First-principles data

Calculations on Ca₂PdAl₃ in P6₃/mmc, hexagonal with PET-OMAD-S (machine-learned potential) yield a G_Hill of 45.31 GPa, a Hill-averaged Young's modulus of 110.8 GPa, a second-order elastic constant C11 of 118.9 GPa, a second-order elastic constant C12 of 36.22 GPa, a second-order elastic constant C13 of 39.11 GPa and a second-order elastic constant C33 of 133.9 GPa.
Calculations on Ti₁₂Mo₂FeNi in Cmmm, orthorhombic with PET-OMat-S (machine-learned potential) yield a G_Hill of 42.43 GPa, a Hill-averaged Young's modulus of 114.0 GPa, a highest Γ-point phonon frequency of the simulation cell of 272.3 cm^-1, a ΔE_mix vs. I4/mmm Ti₆MoFe and I4/mmm Ti₆MoNi of -3.963 meV atom⁻¹, a Poisson's ratio from the Hill-averaged bulk and shear moduli of 0.344 and a polycrystalline longitudinal sound velocity of 5.568 km s⁻¹.